DFT results

r2SCAN+rVV10 gives ClF3 on Si(111) terminated by one H atom per surface Si atom (adsorbed as the whole molecule, 0.87 per square nanometre) (remark: at best metastable, as a reacted form is lower in r2SCAN+rVV10) a deformation energy of the surface of 0.05 eV, an adsorbate distortion energy of 0.07 eV, an interaction energy of the deformed adsorbate and surface of -0.46 eV, a nonlocal dispersion contribution to the adsorption energy of -0.17 eV, a change in zero-point vibrational energy on adsorption of 0.00 eV and a highest-frequency harmonic mode of the adsorbate of 626 cm^-1. r2SCAN+rVV10 predicts that CoCp(CO)2 adsorbed on α-cristobalite SiO2(101) with 4.9 single silanols per nm² (adsorbed as the whole molecule, 0.61 per square nanometre) has a deformation energy of the surface of 0.21 eV, an adsorbate distortion energy of 0.01 eV, an interaction energy of the deformed adsorbate and surface of -1.03 eV and a nonlocal dispersion contribution to the adsorption energy of -0.34 eV. r2SCAN+rVV10 predicts that HfI4 on fluorinated α-Al2O3(0001) with 15.3 bridging F/nm² (adsorbed as the whole molecule, 0.73 per square nanometre) has a deformation energy of the surface of 0.00 eV, an adsorbate distortion energy of 0.00 eV, an interaction energy of the deformed adsorbate and surface of -0.46 eV, a nonlocal dispersion contribution to the adsorption energy of -0.40 eV, a change in zero-point vibrational energy on adsorption of 0.01 eV and a highest-frequency harmonic mode of the adsorbate of 218 cm^-1. r2SCAN+rVV10 predicts that AlMe3 adsorbed on hydroxylated monoclinic HfO2(-111), with 2.3 terminal OH, 2.3 bridging OH and 2.3 H2O per nm² (coverage 0.76 per nm², intact) (remark: a bond of the surface opens) has a deformation energy of the surface of 0.73 eV, an adsorbate distortion energy of 0.51 eV, an interaction energy of the deformed adsorbate and surface of -2.89 eV and a nonlocal dispersion contribution to the adsorption energy of -0.40 eV.